solid Y(bipy)(C6H9O2)3 (C6H9O2 has SMILES CCC(=O)C=C(C)[O-]), molecular crystal, space group P21/c, 4 formula units per primitive cell, hypothetical packing copied from the Er analogue
functional: rev-vdW-DF2
density ρ: 1.428 g/cm3
lattice parameter (unique axis): 22.972 Å

polar orthorhombic (Pca21) HfO2 with Y on 6.25% of the cation sites and P on 6.25% of the cation sites, stress-free, one quasi-random Hf28Y2P2O64 cell
functional: r²SCAN+rVV10
density ρ: 9.583 g/cm3
ω_eff of the polar phonons: 266 cm⁻¹

RuAl (Pm-3m), randomly placed Mg atoms on Ru sites, 2.8 per 100 lattice sites, or 6% of the Ru sites
functional: DFT (PBEsol)
density ρ: 7.68 g/cm3
volume change relative to the perfect crystal with the same number of lattice sites (uncertainty at least 0.5 percentage points): 1.4 %

Cu (Fm-3m), randomly placed Hf atoms on Cu sites, 12.0 per 100 lattice sites
functional: DFT (PBEsol)
density ρ: 10.2 g/cm3
volume change relative to the perfect crystal with the same number of lattice sites (uncertainty at least 0.5 percentage points): 11.3 %

Nb (Im-3m), F atoms dispersed at random in the lattice interstices, 6.0 per 100 lattice sites
functional: DFT (PBEsol)
density ρ: 8.49 g/cm3
volume change relative to the perfect crystal with the same number of lattice sites (uncertainty at least 0.5 percentage points): 3.7 %

tetragonal (P42/nmc) HfO2 with Y on 9.38% of the cation sites and V on 9.38% of the cation sites, stress-free, one quasi-random Hf26Y3V3O64 cell
functional: r²SCAN+rVV10
remark: the tetragonal cell is distorted, and is tetragonal only on average
density ρ: 9.457 g/cm3

CuAl2 (I4/mcm), randomly placed Ta atoms on Al sites, 2.9 per 100 lattice sites, or 4% of the Al sites
functional: DFT (PBEsol)
density ρ: 5.00 g/cm3
volume change relative to the perfect crystal with the same number of lattice sites (uncertainty at least 0.5 percentage points): -0.1 %

solid Cr(C12H13)2 (C12H13 has SMILES Cc1cc2c(C)ccc(C)[c-]2c1), molecular crystal, space group P21/c, 6 formula units per primitive cell
functional: rev-vdW-DF2
density ρ: 1.308 g/cm3
lattice parameter (unique axis): 9.661 Å